{"formula": "Se3 Te1 Zr2", "sg": "Cc, monoclinic", "case": "2D slab, 1 layer thick", "xc": "r2SCAN+rVV10", "E_vac − E_CBM [eV]": 5.04}